Simulation summary

## Ge(100)-(2×1), with one OH and one H on each dimer, and every OH on the same side of the row, C atom (in C3H9Si; bonded to 3 H and Si; one of 3 alike) of reacted SiMe3Cl (split into C3H9Si (on O) and Cl (with no bond to the surface)), coverage 0.78 per nm²
r2SCAN ΔSCF on r2SCAN+rVV10 geometries results
remark: its lab check passed, but had no case like this; other products may be lower
C 1s binding energy (referenced to the vacuum level of the adsorbate-free surface, calibrated to one measured line): 289.13 eV

## three-coordinated Si dangling-bond site (all three neighbours O) near the interface of SiO₂ on a Si(001) substrate, interface model 4, at a depth of 3.8 Å in amorphous SiO₂ from interface 1
TASK results
remark: one site in one model; shallow levels aren't counted
equilibrium trap charge state with EF at Ev of Si: 1 e
most stable charge state for a Fermi level at the Si conduction-band edge: 0.00 e

## gas-phase dissociation styrene → Ph + C2H3
CCSD(T)//ωB97X-D3(BJ) results
remark: not checked against measurements
bond dissociation energy at 0 K: 4.94 eV

## pristine NiAl(110), surface Al atom (bonded to 6 Ni and 3 Al, and to F and C of the adsorbate; 0.1 Å above the adsorbate-free surface's top heavy atom) beside reacted hexafluorobutadiene (split into 2 × F (on Al) and C4F4 (on Al and Ni)), adsorbed at a surface density of 1.08 × 10¹⁴ per cm²
r2SCAN on r2SCAN+rVV10 geometries results
remark: other products may be lower
Bader charge on Al in the ground state: 1.96 e
q_Bader(Al) with the core hole (hole charge included): 0.80 e

## the gas-phase protolysis Ni(CH2CHCH2)Cp + N2H4 → Ni(CH2CHCH2)(NH2NH) + CpH
PBE0-D3(BJ)//ωB97X-D3(BJ) results
remark: the same calculation in ωB97M-V missed its lab check on activation energies
activation enthalpy ΔH‡ at 298 K for the singlet pathway from isolated reactants: 91.7 kJ mol⁻¹

## isolated neutral He–Au diatomic system, state: lowest found, ratio: interaction energy / unscreened nuclear repulsion energy
scalar-relativistic r2SCAN results
remark: not checked against measurements
V(r)/[Z₁Z₂e²/(4πε₀r)] at a separation of 1.4 Å: 0.00191
V(r)/[Z₁Z₂e²/(4πε₀r)] at a separation of 1.5 Å: 0.00137
V(r)/[Z₁Z₂e²/(4πε₀r)] at a separation of 1.6 Å: 0.00101
V(r)/[Z₁Z₂e²/(4πε₀r)] at a separation of 1.8 Å: 0.000596
V(r)/[Z₁Z₂e²/(4πε₀r)] at a separation of 2 Å: 0.000375
V(r)/[Z₁Z₂e²/(4πε₀r)] at a separation of 2.2 Å: 0.000237

## bixbyite indium sesquioxide, Fe incorporated on the In sublattice, charge +2, spin 3/2, on the In site with 6 O at a mean 2.18 Å, about S6 symmetry, nucleus: O with 1 Fe at 1.91 Å and 3 In at 2.25 to 2.33 Å, 1.91 Å from the atom with the most spin, mean of 6 alike
PBEsol on HSE06 geometries results
isotropic hyperfine interaction with the oxygen-17 nucleus: -3.12 MHz
anisotropic ¹⁷O hyperfine coupling constant b (A∥ = a + 2b): 3.73 MHz
quadrupolar coupling constant χ of oxygen-17: -4.93 MHz
atomic spin population (Voronoi partitioning): 0.044 electrons

## dititanium nitride (Ti₂N) (P4₂/mnm), solute Au atoms, element-rich limits at μi = μi(pure element) or where a vacancy formation energy reaches zero, other compounds neglected
r2SCAN meta-GGA results
remark: not checked against measurements
Ti-rich equilibrium activation enthalpy of interstitial diffusion, with its most stable site as the zero of energy: 1.62 eV
N-rich equilibrium activation enthalpy of interstitial diffusion, with its most stable site as the zero of energy: 3.57 eV

## β-Si₃N₄(0001) (NH₂: 6.0/nm², NH: 6.0/nm²), reaction N-SiH3* + NH2 → N-SiH2* + NH3 (hydrogen abstraction by a radical; following N-H* + SiH3(NiPr2) → N-SiH3* + HNiPr2; the grafted Si is bonded to one NH of the surface), calculated in a cell of 1.50 square nanometers
rev-vdW-DF2//r2SCAN+rVV10 results
remark: not checked against measurements
barrier height ΔE‡ referenced to the adsorbed reactant state: -0.06 eV
transition state energy ETS referenced to the non-interacting reactants: -0.25 eV
reverse barrier from the adsorbed products: 0.96 eV
overall energy barrier including desorption (largest rise from any state to a subsequent one): 0.19 eV

## RuI3 (Pmmn)
rev-vdW-DF2 results
volume per atom: 33.3 Å³/atom

## free-standing (010) slab of polar orthorhombic (Pca21) Hf₀.₅Zr₀.₅O₂ with 6 cation layers, polar axis c, Hf and Zr in alternate planes, in-plane lattice relaxed, with areas as cut, bare
r2SCAN+rVV10 results
remark: not checked against measurements
avg. bond length (cation layer no. 1 from the surface, top/bottom avg.): 2.080 angstrom
avg. bond length (cation layer no. 2 from the surface, top/bottom avg.): 2.138 angstrom
avg. bond length (cation layer no. 3 from the surface, top/bottom avg.): 2.146 angstrom

## Si DB backed by three N atoms near the GaN(11̄00)/Si₃N₄ interface, 5.0 Å into the amorphous Si3N4 from interface 2, total charge 0, reaction: Si• + H2 → Si-H + H
HISS + transition-state theory with a kT/h prefactor results
remark: one path at one site in one model; the bonds that change differ from those named; the released atom ends up bonded, not free; an end point may not be fully relaxed; not checked against measurements
base-10 logarithm of the zero-point-corrected forward rate in s⁻¹ at 125 °C: 9.6
base-10 logarithm of the zero-point-corrected forward rate in s⁻¹ at 400 °C: 11.2